First-principles data

diamond cubic Si [Fd-3m], Sn on Si's site next to interstitial Fe, charge +1, spin 3/2, about C2v symmetry, nucleus: Si with 4 Si at 2.34 to 2.41 Å and 1 Fe at 2.77 Å, 2.77 Å from the atom with the most spin, mean of 4 alike
functional: DFT-HSE06
remark: the isotropic part lacks core polarization
isotropic ²⁹Si hyperfine coupling a: -5.09 MHz
axial ²⁹Si hyperfine coupling b (A∥ = a + 2b): -0.33 MHz

3C-SiC [F-43m, cubic], boron dopant on a silicon site (BSi), 3C polytype, charge 0, spin 1/2, about C3v symmetry, nucleus: Si with 4 C at 1.86 to 1.90 Å, 1.86 Å from the atom with the most spin, mean of 3 alike
functional: r2SCAN on HSE06 geometries
remark: the isotropic part lacks core polarization
isotropic ²⁹Si hyperfine coupling a: 25.9 MHz
axial ²⁹Si hyperfine coupling b (A∥ = a + 2b): 0.57 MHz

quartz (SiO$_{2}$) [P3$_{2}$21, trigonal], missing oxygen atom (VO), charge -1, spin 1/2, about C1 symmetry, nucleus: Si with 3 O at 1.66 to 1.70 Å and 1 Si at 2.43 Å, 2.43 Å from the atom with the most spin
functional: DD-PBE0 on HSE06 geometries
remark: a lower, rearranged state exists; the isotropic part lacks core polarization
isotropic ²⁹Si hyperfine coupling a: -614 MHz
axial ²⁹Si hyperfine coupling b (A∥ = a + 2b): -27.8 MHz

β-Si$_{3}$N$_{4}$ [P6$_{3}$/m, hexagonal], nitrogen antisite on the silicon site (NSi), charge 0, spin 1/2, about C1 symmetry, nucleus: Si with 4 N at 1.71 to 1.85 Å, 2.99 Å from the atom with the most spin
functional: r2SCAN on HSE06 geometries
remark: the isotropic part lacks core polarization
isotropic ²⁹Si hyperfine coupling a: -15.1 MHz
axial ²⁹Si hyperfine coupling b (A∥ = a + 2b): -1.82 MHz